crystal	symmetry	system	method	result
(010) PtNi2Cu3 surface	Cm	7.8 Å slab	BEEF-vdW	calculated band gap 0.0 eV
(100) Mg2ZnN2 surface	C2/m	9.3 Å slab	rev-vdW-DF2	E_vac − E_VBM 4.8 eV
ordered Mg0.5Cd0.5S	P-4m2	-	MVS	calculated width of the largest electronic gap close to EF 3.188 eV; calculated E_LUMO − E_HOMO 3.188 eV
Pt4PdZn5	P4/mmm	(101) surface, 11.2 Å film	r2SCAN+SOC	work function Φ 4.4 eV